First-principles data

## NH2 adsorbed on the Mo(110) surface precovered with 4.5 × 10^14 N(CH3)2/cm², 1.12 nm² surface supercell
rev-vdW-DF2 results
remark: the layer rearranges into a higher form than its reference, and a lower one may exist
net Bader charge on the adsorbate: -0.54 e
work function change on adsorption: -0.06 eV
highest harmonic wavenumber of the adsorbate: 3407 cm-1

## an isolated pair of neutral Rb and Hf atoms, lowest electronic state found, spin-unrestricted
scalar-relativistic r²SCAN results
expectation value of S² (1.4 Å apart): 3.76
expectation value of S² (1.5 Å apart): 3.76
expectation value of S² (1.6 Å apart): 3.77
expectation value of S² (1.8 Å apart): 3.78
expectation value of S² (2 Å apart): 3.78
expectation value of S² (2.2 Å apart): 3.79

## clean (110) surface of RuAl, C atom (in C2H5; bonded to 2 H and C, and to 2 Ru of the surface; one of 2 alike) of reacted GaEt3 (split into C2H5Ga (on Al and Ru) and 2 × C2H5 (on Ru)), θ = 1.00 nm⁻²
RPBE ΔSCF on r²SCAN+rVV10 geometries results
remark: not checked against measurements; other products may be lower
core-level C 1s binding-energy shift (relative to C bonded to 2 H, C and Ga in gaseous GaEt3, after adding the adsorbate-free surface's work function): -0.06 eV

## a 3-layer stack of H-MoTe2 in AbA CaC AbA stacking, sites lettered from the bottom, anions in capitals, in an applied vertical field D/ε0, positive upward, atoms held fixed
LDA results
remark: not checked against measurements
calculated band gap at -2 V/nm: 0.796 eV
calculated band gap at -1 V/nm: 0.847 eV
calculated band gap at -0.4 V/nm: 0.859 eV
calculated band gap at 0 V/nm: 0.862 eV
calculated band gap at 0.4 V/nm: 0.859 eV
calculated band gap at 1 V/nm: 0.847 eV

## SiCl adsorbed on Ru(0001) precovered with 15.7 Si per nm², 1.02 nm² cell
rev-vdW-DF2 results
remark: this method missed its lab check on clean surfaces; the layer is metastable
formation energy (against SiH4(g), HCl(g) and H2(g)): -1.73 eV
change in adsorption energy from the clean surface (positive if weaker): 0.91 eV

## amorphous In-Ga-Zn oxide (In:Ga:Zn = 2:1:3), O atom (bonded to 1 In and 3 Zn; 3.96 Å from the defect) at interstitial H (charge -1; as a hydroxyl; nearest metals Zn at 2.5 Å, Zn at 2.6 Å, In at 2.7 Å, In at 2.9 Å and Zn at 2.9 Å)
LAK on r²SCAN geometries results
remark: such values missed their lab check; a learned potential made the glass; it may ionize in a larger cell; metals trap two of the electrons, and in HSE06 such forms are almost never as stable as charge +1
quadrupole coupling C_Q of ¹⁷O: -2.16 MHz

## HfZrO4 (P-1), interstitial Na, an ordered alloy
DD-RSH-CAM results
remark: a lower state may be missing; the carriers may be the host's own; this method missed its lab check
transition level above valence band (+1/0): 5.80 eV
transition level below conduction band (+1/0): 0.72 eV

## baddeleyite-type HfO2, As_Hf, charge -2, spin 1/2, about C1 symmetry, nucleus: O with 3 Hf at 2.05 to 2.14 Å, 2.37 Å from the atom with the most spin
r²SCAN on HSE06 geometries results
remark: this charge is never the stable one; in a test radical the isotropic part was over 25% off the all-electron value
isotropic ¹⁷O hyperfine coupling a: -27.3 MHz
axial ¹⁷O hyperfine coupling b (A∥ = a + 2b): -5.49 MHz

## Se vacancy near the interface of amorphous HfO2 on monolayer WSe2, monolayer WSe2 side of interface 2, 1.6 Å in, site with 3 W neighbours
HSE06+D3(BJ) results
remark: one site in one model; this method missed its lab check
vertical level above valence band of monolayer WSe2 (charge 0 to -1): 1.48 eV
relaxation energy after the vertical transition (charge 0 to -1): 0.27 eV
vertical level above valence band of monolayer WSe2 (charge -1 to 0): 0.94 eV
relaxation energy after the vertical transition (charge -1 to 0): 0.26 eV
mass-weighted displacement ΔQ between the charge states (0/-1): 3.0 amu^½ Å

## bare TiN(100), S atom (in CH3O2S; bonded to 2 O and C) of reacted MeSO3H (split into CH3O2S (on Ti) and OH (on Ti)), coverage 0.86 per nm²
r²SCAN+rVV10 results
remark: other products may be lower
shortest bond length S-O: 1.53 Å
longest bond length S-O: 1.54 Å
bond length S-C: 1.81 Å
height above the adsorbate-free surface's top heavy atom: 2.9 Å

## wurtzite AlN with Zn on 37.5% of the cation sites and Mo on 12.5% of the cation sites, stress-free, one quasi-random Al24Zn18Mo6N48 cell, single domain
HSE06 results
remark: the same calculation in r2SCAN+rVV10 missed its lab check; the gap is narrow, which makes responses unsure; only r2SCAN+rVV10 found the lowest electronic state; an electronic state is unsure
piezoelectric constant d33: 11.5 pm/V
piezoelectric constant d31: -2.9 pm/V
piezoelectric constant d15: -2.1 pm/V
piezoelectric constant d33,f of a clamped film (along c): 9.11 pm/V

## non-crystalline In–Ga–Zn oxide with [In]:[Ga]:[Zn] = 3:1:1, In atom (bonded to 5 O; 3.92 Å from the defect) at interstitial H (charge -1; as H on metal; nearest metals Zn at 1.7 Å, In at 1.9 Å, Zn at 2.5 Å, Ga at 3.0 Å and In at 3.1 Å)
LAK on r²SCAN geometries results
remark: such values missed their lab check, which had only other elements; a learned potential made the glass; usually not the lowest form at this charge
quadrupole coupling C_Q of ¹¹⁵In: -373 MHz